DFT results

compound & symmetry & method & remark & bulk over shear modulus & longitudinal sound speed [km/s] & transverse sound speed [km/s] & mean sound speed [km/s] & Debye temperature [K] & minimum lattice thermal conductivity [W/(m K)] \\
\hline
Sr₃LaMnCrO₈ & Amm2, no. 38 & r2SCAN+U & - & 1.68 & 6.75 & 3.89 & 4.32 & 546 & 1.5 \\
Sc₆FeTe₂ & P6̄2m, no. 189 & r²SCAN & metallic, and in good metals electrons carry most of the heat & 1.67 & 5.11 & 2.95 & 3.28 & 348 & 0.78 \\
Nd₃Cu₄Sn₄ & Immm, no. 71 & r²SCAN & metallic, and in good metals electrons carry most of the heat & 1.56 & 4.39 & 2.58 & 2.86 & 305 & 0.68 \\
Zr₄PTe₄ & C2/m, no. 12 & r2SCAN+rVV10 & metallic, and in good metals electrons carry most of the heat & 1.42 & 4.24 & 2.56 & 2.83 & 286 & 0.60 \\
Sr6TeSe5 & C2/m & r2SCAN+rVV10 & - & 1.52 & 4.26 & 2.52 & 2.79 & 263 & 0.52 \\
Ca2RuIrO6 & C2/m & r²SCAN & - & 2.03 & 6.49 & 3.54 & 3.95 & 525 & 1.5 \\
ordered Ba₀.₅Sr₀.₅Sb₂ & Pm, no. 6 & r2SCAN+rVV10 & metallic, and in good metals electrons carry most of the heat & 2.04 & 3.17 & 1.73 & 1.93 & 178 & 0.35 \\
YbRh₃B₂ & P6/mmm, no. 191 & r²SCAN & metallic, and in good metals electrons carry most of the heat & 1.91 & 5.84 & 3.24 & 3.61 & 457 & 1.2 \\
Ba₂MgIn₆ & P3̄m1, no. 164 & r²SCAN & metallic, and in good metals electrons carry most of the heat & 1.88 & 3.26 & 1.82 & 2.02 & 194 & 0.40 \\
Sc₂NiAl₃ & P6₃/mmc, no. 194 & r²SCAN & metallic, and in good metals electrons carry most of the heat & 1.32 & 7.53 & 4.62 & 5.10 & 595 & 1.4 \\
Gd₄Al₄O₁₁ & P1, no. 1 & r²SCAN & - & 1.60 & 6.68 & 3.90 & 4.33 & 582 & 1.6 \\
Co₈Rh & I4/mmm, no. 139 & r²SCAN & metallic, and in good metals electrons carry most of the heat & 2.05 & 6.08 & 3.31 & 3.69 & 490 & 1.4 \\
LiBaP & P6₃/mmc, no. 194 & r2SCAN+rVV10 & - & 1.35 & 4.74 & 2.90 & 3.20 & 324 & 0.68 \\
Pb2RhF7 & P21/c & r²SCAN & - & 3.07 & 3.36 & 1.60 & 1.80 & 220 & 0.61 \\
C₁₄H₁₅ClO₂S & P1̄, no. 2 & r2SCAN+rVV10 & - & 2.10 & 3.76 & 2.03 & 2.27 & 321 & 0.98 \\
Cs₂Ce₂S₅ & Cmce, no. 64 & r2SCAN+rVV10 & - & 2.22 & 3.88 & 2.06 & 2.30 & 226 & 0.48 \\